Computed values

With r2SCAN+rVV10, we obtain for one NO molecule in amorphous SiO2 (at one cell's lowest site, centred 3.02 Å from the nearest atom of the undisturbed glass, closest contact N to O 2.86 Å, at rest) (remark: a learned potential made the glass; the search can miss sites where the gas takes an electron or reacts) a total Bader charge of the molecule of -0.02 e, a molecular spin moment ratio μ_mol/μ_free of 0.97, an intramolecular bond distance of 1.167 Å, a max. atomic displ. (host atoms) of 0.04 Å and an E_strain (glass) of 0.01 eV.